Compound & System & Theory & Remark & Result \\
\hline
BCl3 adsorbed on bare β-Mo2N(001) & coverage 0.69 per nm², intact & vdW-DF2 & the same calculation in r2SCAN+rVV10 missed its lab check; the surface is metastable, as it has a lower form; at best metastable, as a reacted form is lower in r2SCAN+rVV10 & E$_{ads}$ (negative for stable adsorption) -1.54 eV \\
the bcc Mo(110) / 15 atomic planes of N-terminated rock-salt TiN(111) / bcc Mo(110) junction & listed from the bottom up, matched at 10:9:10 surface cells, strained by up to 0.9%, close-packed rows parallel & RPBE & the same calculation in r2SCAN missed its lab check; an idealized interface & adhesion energy between the TiN and the upper Mo 3.85 J m⁻² \\
one Rh atom on free-standing monolayer 1H-MoS2 with one S vacancy in the upper face & at the transition state for passing through & r²SCAN+rVV10 & - & z coordinate relative to the sheet's mid-plane -0.04 Å; Bader effective charge of Rh, positive for electron loss -0.22 e; μ_Rh (Hirshfeld) 0.31 Bohr magnetons; total magnetic moment 1 Bohr magnetons; d$_{min}$(Rh–Mo) 2.24 Å; d$_{min}$(Rh–S) 2.30 Å \\
MgO(100) (clean surface) & C atom (in C2H3O2; bonded to 2 O and C) of reacted acetic acid (split into C2H3O2 (on Mg) and H (on O)), coverage 0.71 per nm² & r²SCAN ΔSCF on r²SCAN+rVV10 geometries & not checked against measurements; other products may be lower & ΔBE_initial-state(C 1s) vs. C bonded to 2 O and C in AcOH(g) -0.87 eV \\
MoO(C$_2$H$_5$)Cl$_2$* → MoOCl$_2$* + C$_2$H$_5$* on Mo(110) & - & optB88-vdW//rev-vdW-DF2 & this method puts whole depositions too far uphill & reaction energy at infinite separation of the adsorbed species -0.26 eV \\
β-phase Si$_3$N$_4$(0001) with surface group densities of 6.0 nm⁻² (NH$_2$) and 6.0 nm⁻² (NH) & reaction N-Si(SiCl3)Cl2* + NH3 → N-Si(SiCl3)Cl(NH2)* + HCl (co-reactant's ligand exchange; following N-H* + Si2Cl6 → N-Si(SiCl3)Cl2* + HCl; the grafted Si is bonded to one NH of the surface; SiCl3 = trichlorosilyl), 1.50 nm² cell & ωB97M-V//r²SCAN+rVV10 & r2SCAN+rVV10 missed its lab check on barriers; the saddle may be that of another motion & forward reaction barrier from the adsorbed state 0.63 eV; transition-state energy relative to the separated reactants 0.08 eV; reverse barrier relative to an intermediate state 0.35 eV; ΔE‡_overall, largest rise from any state to a subsequent one, desorption step included 0.91 eV \\
the gas-phase addition MoO2(acac)2 + NH3 → MoO(acac)2(NH2)(OH) & acac: acetylacetonate & transition-state theory with Eckart tunneling on ωB97M-V//ωB97X-D3(BJ) & not checked against measurements; may be far slower at low pressure & log₁₀ reaction probability per collision (100 °C, high-pressure limit) -23.7; log₁₀ reaction probability per collision (200 °C, high-pressure limit) -19.9; log₁₀ reaction probability per collision (300 °C, high-pressure limit) -17.3; log₁₀ reaction probability per collision (400 °C, high-pressure limit) -15.4 \\
amorphous Al$_2$O$_3$ surface with an OH density of 7.2 nm⁻² & H2 adsorbed on a full inhibitor layer of CF3COOH (bound by CF3COOH + OH* → C2O2F3* + H2O; 3.6 per nm²), 1.11 nm² cell & ωB97M-V//r²SCAN+rVV10 & r2SCAN+rVV10 missed its lab check on layers' densities and losses; one patch of a glass that a learned potential made; the slab has a lower form & molecular E$_{ads}$, negative for exothermic adsorption -0.17 eV \\
amorphous Si$_2$N$_2$O (1.7 NH$_2$/nm², 3.4 OH/nm², 3.4 NH/nm²) & reaction O-H* + Si2H6 → O-SiH2(SiH3)* + H2, 1.18 nm² cell, gas at 10 Pa & transition-state theory on HSE06-D3(BJ)//r²SCAN+rVV10 & r2SCAN+rVV10 missed its lab check on sticking probabilities; its edge-sharing tetrahedra may be unusually reactive; one patch of a glass that a learned potential made; the slab has a lower form & Arrhenius activation energy of the reaction from the adsorbed state at 250 °C 1.33 eV; log10[k(250 °C)/s⁻¹] for the adsorbed precursor state reacting -0.8; log10 of the back-reaction rate constant in s⁻¹ at 250 °C -5.5; log10 of the fraction of impinging molecules that react at 250 °C -11.9 \\
pseudomorphic Zn on Pd(110) & 3 monolayers & r²SCAN+rVV10 & the program warned about an electronic state; the slab's magnetism may be an artefact & Φ 4.00 eV; d$_{min}$ between first-ML atoms and substrate Pd 2.47 Å; atoms-in-molecules (AIM) charge per atom of the first layer 0.33 e; top-layer spin magnetic moment per atom (Hirshfeld, absolute value) 0.00 Bohr magnetons \\
polar orthorhombic ZrO$_2$ & substitutional La impurity at the Zr site, in the growth that favours it most, with chemical potentials relative to the elements of -8.05 eV for La and -8.99 eV for Zr & r²SCAN with HSE06 band edges + a polaron self-interaction correction & not checked against measurements & defect formation energy ΔH$_D$,q (q = 0, E$_F$ = E$_V$) 2.67 eV \\
the reaction CH3CCH* → CH2CCH* + H* on Si-terminated CoSi2(111) & - & RPBE//rev-vdW-DF2 & - & energy barrier for the surface reaction from the adsorbed initial state 1.57 eV; apparent activation energy relative to the gas-phase reactant 0.07 eV \\
amorphous mixed oxide of indium, gallium and zinc in the atomic proportions 4:2:3 & O atom (bonded to 1 In, 1 Ga and 1 Zn at 1.85 to 2.14 Å), defect-free, quenched sample 4 & HSE06 on r²SCAN geometries & such values missed their lab check; a learned potential made the glass & ¹⁷O NMR quadrupolar coupling parameter C_Q 5.30 MHz \\
PO adsorbed on Si-terminated C54-TiSi2(111) & - & rev-vdW-DF2 & this method missed its lab check & E$_{form}$ (ref. H$_2$O(g), PH$_3$(g), H$_2$(g)) -0.98 eV \\
gas-phase reaction BMe2(NHMe) → BMe2 + NHMe & - & a collision-limit estimate on CCSD(T)//PBE0-D3(BJ) & not checked against measurements & upper limit of log10 k∞ (k∞ in s⁻¹) at 200 °C -40.3; upper limit of log10 k∞ (k∞ in s⁻¹) at 300 °C -29.8; upper limit of log10 k∞ (k∞ in s⁻¹) at 400 °C -22.4 \\
N on O's site in amorphous In-Zn oxide (In:Zn = 1:1) & at an O site originally bonded to Zn at 1.86 Å, Zn at 1.88 Å, In at 2.07 Å, Fermi level at the conduction band minimum, against ½N2 and ½O2 & DD-PBE0 & a learned potential made the glass; not checked against measurements, and a related check on crystals missed; one site in one model & formation energy at charge +1 5.45 eV; formation energy at charge -1 3.89 eV \\
single gas-phase pair of neutral Zn and Cs atoms & lowest electronic state found, head-on collision, by centre-of-mass energy & scalar-relativistic CCSD(T) & not checked against measurements & closest-approach distance at 1000 eV 0.651 Å; closest-approach distance at 3000 eV 0.4628 Å \\
polar orthorhombic (Pca21) ZrO$_2$ with Ca on 3.12% of the cation sites and compensating vacancies on 1.56% of the O sites & (001) film at +1% biaxial strain, one quasi-random Zr31CaO63 cell & DFT (LDA) & not checked against measurements & a-axis length 5.266 Å; b-axis length 5.070 Å; lattice parameter c 5.016 Å \\
the aqueous cleavage of the Ge-Ge bond of Ge(GeH3)2(OH)-GeH3 (a cluster model of germanium) by OH⁻ & 3 further explicit waters, etchant at 1 mol/L, associative path & r²SCAN-D4/SMD//B3LYP-D4 & this method missed its lab check & ΔG of the product complex vs. separated reactants (25 °C) 16.3 kJ mol⁻¹ \\
bare Pt(111) & HfCl4 adsorbed on a full inhibitor layer of bis(dimethylamino)dimethylsilane (bound by SiMe2(NMe2)2 → SiC6H17N2* + ½ H2; 1.2 per nm²), 1.67 nm² cell & r²SCAN+rVV10 & not checked against measurements & molecular E$_{ads}$, negative for exothermic adsorption -2.83 eV \\
amorphous-phase Ga$_2$O$_3$ & O atom (of a hydroxyl; neighbours Ga at 1.94 Å (which has 5 O); H at 0.971 Å; 0.97 Å from the defect) at interstitial H (charge -1; as a hydroxyl; nearest metals Ga at 2.6 Å, Ga at 2.6 Å, Ga at 2.8 Å, Ga at 2.9 Å and Ga at 3.1 Å) & DFT-r2SCAN & such values missed their lab check; a learned potential made the glass; metals trap two of the electrons, and in HSE06 such forms are almost never as stable as charge +1; includes a lasting rearrangement of the glass; the sign means little, as η is near 1 & ¹⁷O NMR quadrupolar coupling parameter C_Q -6.46 MHz; electric field gradient asymmetry parameter 0.89 \\
B-O bond-breaking step in the etching of borosilicate glass by aqueous F⁻ (cluster model BF$_2$-OSi(OH)$_3$) & 3 further explicit waters, etchant at 1 mol/L, associative path & ωB97M-V/SMD//B3LYP-D4 & this method missed its lab check; the change with temperature is unreliable; a lower path may exist & maximum Gibbs energy rise from the reactants or any on- or off-path minimum to a later transition state at 80 °C 132.3 kJ mol⁻¹; log10 of the pseudo-first-order Eyring rate constant per bond in s⁻¹ at 80 °C and 1 mol/L etchant -6.7 \\
dehydrated amorphous SiO$_2$ with strained, exposed Si sites and 1.4 free OH/nm² & Xe atom (in FXe; bonded to F, and to O of the surface) of reacted XeF2 (split into FXe (on O) and F (on Si)), coverage 0.69 per nm² & PBEsol ΔSCF on r²SCAN+rVV10 geometries & its lab check passed, but had no case like this; one small patch, and a learned potential made the glass; the surface is metastable, as it has a lower form; other products may be lower; less sure, as electrons probably drifted into a level that the hole pulls down & Xe 3d5/2 core-level binding energy (CLBE, from the surface's pre-adsorption vacuum level, aligned to one measured peak) 678.18 eV \\
vapor-phase conversion of CoCl$_2$ and Al(CH$_3$)$_3$ into Co(CH$_3$)Cl and Al(CH$_3$)$_2$Cl by exchange of ligands & - & CCSD(T)//ωB97X-D3(BJ) & not checked against measurements & enthalpy of reaction at 298 K -10.2 kJ mol⁻¹ \\
the gas-phase dissociative ionization e⁻ + GaCl2(AsH3) → GaCl(AsH3)⁺ + Cl + 2 e⁻ & - & CCSD(T)//ωB97X-D3(BJ) & not checked against measurements & 0 K thermochemical threshold energy 10.64 eV \\
Σ3 (11$\bar{1}$)/($\bar{1}$$\bar{1}$5)[1$\bar{1}$0] asymmetric tilt grain boundary in fcc Ir & - & DFT-r2SCAN & not checked against measurements & work of separation (W$_{sep}$) 4.19 J m⁻² \\
wurtzite GaN & substitutional Ni impurity at the Ga site, neutral, 3 unpaired electrons, 1e20 defects/cm³ & PBEsol (partly with r²SCAN force constants) + T-matrix and Boltzmann transport & the same calculation in r2SCAN missed its lab check; leaves out scattering by the defect's spin or reorientation & mean inverse phonon lifetime at 1 THz from the defect mass difference alone 0.0012 ns⁻¹; mean inverse phonon lifetime at 1.5 THz from the defect mass difference alone 0.0063 ns⁻¹; mean inverse phonon lifetime at 2 THz from the defect mass difference alone 0.021 ns⁻¹; mean inverse phonon lifetime at 3 THz from the defect mass difference alone 0.13 ns⁻¹; mean inverse phonon lifetime at 4 THz from the defect mass difference alone 0.70 ns⁻¹; mean inverse phonon lifetime at 6 THz from the defect mass difference alone 3.9 ns⁻¹ \\
F-covered Ge(100) at 4.7 F atoms/nm², starting from the clean p(2×2) buckled-dimer surface & removal of one surface atom as GeF(g), 1.28 nm² cell & rev-vdW-DF2//r²SCAN+rVV10 & not checked against measurements; an upper bound & removal energy at the easiest site found, with any ligands taken from the surface 3.58 eV \\
clean Cu(111) surface & inhibitor layer of 1-octanethiol (bound by OctSH → C8H17S* + ½ H2), 1.48 nm² cell, 0.7 molecules per nm² & r²SCAN+rVV10 & - & average S-Cu distance in the surface bonds 2.26 Å; mean net Bader charge of the largest adsorbed fragment per molecule -0.42 e; change in the cell's dipole moment from the uninhibited surface (positive if its positive end points outward) 0.65 e Å \\
gaseous MoF5(SH) & name: pentafluoro(sulfanyl)molybdenum & binary-encounter-Bethe (BEB) theory on Hartree-Fock orbitals with an ωB97M-V threshold & not checked against measurements; Hartree-Fock's electronic state may differ from DFT's & total electron ionization cross section at 100 eV 10.9 Å²; total electron ionization cross section at 200 eV 9.86 Å²; total electron ionization cross section at 500 eV 6.45 Å²; total electron ionization cross section at 1000 eV 4.10 Å² \\
one Au atom on free-standing monolayer 1H-MoS2 with O in place of one S of the upper face & at the transition state for passing through & r²SCAN+rVV10 & - & z coordinate relative to the sheet's mid-plane -0.10 Å; Bader effective charge of Au, positive for electron loss -0.15 e; μ_Au (Hirshfeld) 0.07 Bohr magnetons; total magnetic moment 1 Bohr magnetons; d$_{min}$(Au–S) 2.33 Å; d$_{min}$(Au–Mo) 2.44 Å \\
CH$_3$C(CH)NCHCHNC(CH$_2$)CH$_3$ on Al/Ni-terminated NiAl(110) & - & rev-vdW-DF2 & this method missed its lab check & E$_{form}$ (ref. CH$_4$(g), NH$_3$(g), H$_2$(g)) 8.55 eV \\